1. CoCuIn (space group I4mm, No. 107): BEEF-vdW atomic volume 14.6 Å³/atom
2. BeCdZn2TeSe3 (space group Pm, No. 6): HSE calculated VBM–CBM gap 1.39 eV